First-principles data

formula, system, theory, mean internuclear distance r of the bonds taking part in the stretch [angstrom]
otherwise pristine 2×1-reconstructed silicon (001) surface, "band of the Si-H stretch of SiH bonded to Ge and two Si (one mode per cell) at the reacting site before the step H* + Cl* → HCl(g) (at the two atoms of one dimer (Si-H and Ge-Cl)), in-plane cell area of 2.4 nm²", rev-vdW-DF2, 1.501
α-cristobalite SiO2(101) surface with 4.9 single silanol groups per nm², "band of the O-H stretch of hydrogen-bonded OH bonded to Si (one mode per cell) at the reacting site before the step Hf-O-H* + SiH3(NiPr2) → Hf-O-SiH3* + HNiPr2 (earlier: HfCl4 binds at O-H and loses Cl as HCl, then H2O replaces the grafted group's Cl with OH, releasing HCl (three times)), in-plane cell area of 1.6 nm²", rev-vdW-DF2, 0.994